Simulation summary

[vdW-DF-cx] TiMoRu6 [P4/mmm]: D(E) averaged from about 0.2 eV below to about 0.2 eV above EF = 1.162 states/eV per atom
[r²SCAN] CuLiSc2O4 [No. 166], 2/2 superlattice: V/N = 12.7 Å³ per atom
[r²SCAN+D3(BJ)] NbS2 [No. 166], biaxially strained by -0.5% in the (0001) plane: V/N = 19.6 Å³ per atom
[r²SCAN] Mg2Cd2Hg2TeS5 [C2], +3% uniaxial strain along [010]: lowest zone-centre optic mode frequency (negative when imaginary) = 18.37 cm⁻¹
[HSE] La3LuO6 [P3m1], +2.4% uniaxial strain along [0001]: calculated band gap Eg = 5.33 eV
[PET-OMAD-S (machine-learned potential)] Zn5MgTe6 [No. 156] (remark: without LO-TO splitting): highest Γ-point phonon frequency = 285 cm⁻¹
[PET-OMAD-S (machine-learned potential)] rock-salt HfN [Fm-3m]: B0 = 264 GPa [measured: bulk modulus = 306 GPa (rock salt, from single-crystal elastic constants)]
[HSE] ordered Ge0.125Si0.875 [No. 115], -4.5% [001] uniaxial strain, lateral dimensions fixed: calculated band gap Eg = 0.53 eV
[r²SCAN] Mg2ZnO3 [I4/mmm]: average lattice thermal conductivity at 300 K = 21.20 W m-1 K-1, phonon thermal conductivity perpendicular to the c-axis at 300 K = 24.16 W m-1 K-1, isotopically pure lattice thermal conductivity κ_pure at 300 K, averaged over x, y and z = 21.93 W m-1 K-1
[r²SCAN] Ir2RuW [No. 119] (remark: without LO-TO splitting): highest Γ-point phonon frequency = 179 cm⁻¹
[r²SCAN+D3(BJ)] ordered GeS0.5Se1.5 [No. 8], -3.6% biaxial (001) strain at constant perpendicular cell length: average nearest-neighbor distance = 2.289 angstrom, minimum first-shell distance around Ge = 2.227 angstrom, maximum distance from Ge to its first-shell neighbors = 2.353 angstrom
[HSE] NbSi3C3Sn [No. 6]: V/N = 13.7 Å³ per atom